Computed values

| formula | system | theory | remark | result |
|---|---|---|---|---|
| AlHF2* → AlF2* + H* on Al/Rh-terminated RhAl(110) | - | harmonic transition-state theory on optB88-vdW//rev-vdW-DF2 | the same calculation in rev-vdW-DF2 missed its lab check on barriers | log10 of the forward rate constant in s⁻¹ at 200 °C 13.0; log10 of the forward rate constant in s⁻¹ at 300 °C 13.0; log10 of the forward rate constant in s⁻¹ at 400 °C 13.0; lg(k_rev/s⁻¹) at 300 °C, site-normalised, unit coverages 12.8; common logarithm of the reaction probability per molecule striking the surface from the gas at 300 °C 0.0 |
| SiMe3Cl adsorbed on bare θ-TaN(0001), ending in Ta | coverage 1.12 per nm², intact | r2SCAN+rVV10 | the surface is metastable, as it has a lower form; at best metastable, as a reacted form is lower in r2SCAN+rVV10 | net charge of the adsorbed species by Bader partitioning -0.15 e; change in work function on adsorption (ΔΦ) -2.25 eV |